Computed values

Formula	Symmetry	Case	Method	Result
IrPt	P4/nmm	(100) surface, 8.2 Å film	vdW-DF	density of states within about 0.2 eV of the Fermi energy 1.558 states/eV per atom
(010)-oriented orthorhombic NiIn2 surface	Fddd	9.4-Å-thick slab	HSE06	density of states within about 0.2 eV of the Fermi energy 0.346 states/eV per atom
(10-10)-oriented hexagonal Y3NiCu2Al3 surface	P-62m	12.0-Å-thick slab	HSEsol	density of states within about 0.2 eV of the Fermi energy 0.674 states/eV per atom
hexagonal Mg4IrPtAl2	P-6m2	-	HSE06	density of states within about 0.2 eV of the Fermi energy 0.351 states/eV per atom
monoclinic HfSTe	Pm	ultrathin sheet, 2-layer	HSE06+D3(BJ)	density of states within about 0.2 eV of the Fermi energy 0.030 states/eV per atom
(100)-oriented tetragonal Ti2Pt surface	I4/mmm	11.0-Å-thick slab	MS-PBEl	density of states within about 0.2 eV of the Fermi energy 0.811 states/eV per atom
LiTiFePt	F-43m	(110) surface, 8.3 Å film	PBEsol	density of states within about 0.2 eV of the Fermi energy 0.912 states/eV per atom; spin polarisation near the Fermi level -54.48 %; largest atomic spin magnetic moment 2.505 Bohr magnetons
(101)-oriented tetragonal MgPd5Ag4 surface	P4/mmm	9.3-Å-thick slab	r2SCAN+rVV10	density of states within about 0.2 eV of the Fermi energy 0.319 states/eV per atom
(11-20)-oriented rhombohedral Mg2Pd3Sn2 surface	R3m	4.5-Å-thick slab	HSE06	density of states within about 0.2 eV of the Fermi energy 0.316 states/eV per atom
Pd5Au7	C2/m	(100) surface, 19.3 Å film	r²SCAN	density of states within about 0.2 eV of the Fermi energy 0.490 states/eV per atom
(10-10)-oriented hexagonal MgCu3Ga2 surface	P6_3/mmc	10.8-Å-thick slab	HISS	density of states within about 0.2 eV of the Fermi energy 0.219 states/eV per atom
(001)-oriented orthorhombic Co3Si surface	Cmcm	5.5-Å-thick slab	PBEsol	density of states within about 0.2 eV of the Fermi energy 1.241 states/eV per atom; spin polarisation near the Fermi level -48.61 %; largest atomic spin magnetic moment 1.735 Bohr magnetons